First-principles data

K2TaNbO6 in R3m, -2.25% biaxial strain in the (0001) plane / r2SCAN / calculated band gap: 2.44 eV [experiment: unstrained KTa0.5Nb0.5O3 (alloy): band gap = 3.6 eV]
ordered Ge1.5Si1.5N4 in No. 146, biaxial ε_∥ = +1.2%, (10-10) plane / PBE / mean in-plane stress, positive in tension: 5.136 GPa
Mn2AlB2 MAB phase in No. 65, +1% uniaxial deformation along [100], cell otherwise fixed / PBE / mean distance to the nearest neighbour: 2.015 Å / shortest distance from Al to its first shell of neighbours: 2.285 Å / longest distance from Al to its first shell of neighbours: 2.285 Å
PdAl in R-3m / PBEsol / elastic Debye temperature: 378.1 K
wurtzite AlSb in P63mc, +2% biaxial strain in the (10-10) plane / GW (G0W0 from PBE) (remark: doubtful: the k-points may have missed a band edge, or a crossing of bands) / calculated band gap: 1.36 eV [experiment: unstrained AlSb (zincblende, F-43m): band gap = 1.6 eV (0 K)]
Ba2ZrNbO6 in P4/mmm, started as P4/mmm / PBE / volume: 14.6 Å³ per atom
Zr2N2O in No. 139 / HSE06@PBE / calculated band gap: 2.86 eV
InGaAl2O6 in No. 146, biaxial ε_∥ = -2.4%, (0001) plane / SCAN (remark: doubtful) / hole mass (harmonic mean over directions): 2.941 m_e
Sc5GaN6 in No. 123, biaxial ε_∥ = -2%, (001) plane / PBEsol / energy relative to the unstrained cell: 13.14 meV/atom / mean in-plane stress, positive in tension: -9.916 GPa
Ag2PbHfO4 in No. 164 / PBE (remark: doubtful: it includes the strain energy of another functional's geometry) / formation energy: -1.25 eV per atom
Ti3NbSi4 in No. 47 / PBEsol / volume: 14.5 Å³ per atom
HfSn3S2Se6 in No. 156 / SevenNet-l3i5+D3(BJ) (machine-learned potential) / bulk modulus: 33 GPa